- VNi4Ga3 (P4/mmm): r²SCAN maximum spin moment within an atomic sphere 1.23 μB
- La4GeSb (P21/m): r²SCAN germanium electric field gradient (Vzz) -2.88 ×10²¹ V/m², quadrupole asymmetry parameter for germanium 0.30, unsigned quadrupole coupling constant (QCC) of Ge 13.7 MHz, highest NQR transition frequency for Ge 2.26 MHz, antimony electric field gradient (Vzz) 7.10 ×10²¹ V/m², quadrupole asymmetry parameter for antimony 0.80